{"formula": "tetragonal AlCrO₆Sb", "sg": "No. 102", "case": "u: 5.6, double counting: following, kelvin: 600", "xc": "PBEsol+DMFT at 600 K with U = 5.6 eV", "magnetic-ion character at the poorer band edge in DMFT, set to 0 if gapless or if a wide band determines the gap [%]": 0.0}
{"formula": "CrThS3", "sg": "Pnma", "case": "u: 5.8, double counting: following, kelvin: 600", "xc": "PBEsol+DMFT at 600 K with U = 5.8 eV", "magnetic-ion character at the poorer band edge in DMFT, set to 0 if gapless or if a wide band determines the gap [%]": 53}
{"formula": "CrFeGe2", "sg": "P21", "case": "double counting: fixed, kelvin: 600", "xc": "PBEsol+DMFT at 600 K with a fixed double counting", "magnetic-ion character at the poorer band edge in DMFT, set to 0 if gapless or if a wide band determines the gap [%]": 0.0}
{"formula": "rhombohedral B₂Mn₃O₆", "sg": "No. 148", "case": "double counting: following, kelvin: 600", "xc": "PBEsol+DMFT at 600 K", "magnetic-ion character at the poorer band edge in DMFT, set to 0 if gapless or if a wide band determines the gap [%]": 0.0, "DMFT lasting moment m averaged over the Mn sites [μB]": 4.9}
{"formula": "rhombohedral CrO₆Y₃", "sg": "No. 146", "case": "double counting: following, kelvin: 1200", "xc": "PBEsol+DMFT at 1200 K", "magnetic-ion character at the poorer band edge in DMFT, set to 0 if gapless or if a wide band determines the gap [%]": 77}
{"formula": "TiCo2Pd", "sg": "P4/mmm", "case": "kelvin: 600", "xc": "PBEsol+DMFT at 600 K", "magnetic-ion character at the poorer band edge in DMFT, set to 0 if gapless or if a wide band determines the gap [%]": 0.0}
{"formula": "hexagonal Se₄Ti₃", "sg": "No. 176", "xc": "PBEsol+DMFT at 600 K with a fixed double counting", "magnetic-ion character at the poorer band edge in DMFT, set to 0 if gapless or if a wide band determines the gap [%]": 0.0}
{"formula": "CaFe2AsN", "sg": "Cmcm", "case": "double counting: fixed, kelvin: 600", "xc": "PBEsol+DMFT at 600 K with a fixed double counting", "magnetic-ion character at the poorer band edge in DMFT, set to 0 if gapless or if a wide band determines the gap [%]": 0.0}
{"formula": "rhombohedral Al₂Co₄TaTi", "sg": "No. 166", "case": "double counting: fixed, kelvin: 600", "xc": "PBEsol+DMFT at 600 K with a fixed double counting", "magnetic-ion character at the poorer band edge in DMFT, set to 0 if gapless or if a wide band determines the gap [%]": 0.0}
{"formula": "transjordanite (Ni₂P)", "xc": "PBEsol+DMFT at 600 K with a fixed double counting", "magnetic-ion character at the poorer band edge in DMFT, set to 0 if gapless or if a wide band determines the gap [%]": 0.0}
{"formula": "RuVO5", "sg": "C2/c", "case": "double counting: following, kelvin: 600", "xc": "PBEsol+DMFT at 600 K", "magnetic-ion character at the poorer band edge in DMFT, set to 0 if gapless or if a wide band determines the gap [%]": 0.0}
{"formula": "tetragonal Mn₂O₁₁Sr₇", "sg": "No. 139", "case": "double counting: following, kelvin: 600", "xc": "PBEsol+DMFT at 600 K", "magnetic-ion character at the poorer band edge in DMFT, set to 0 if gapless or if a wide band determines the gap [%]": 72}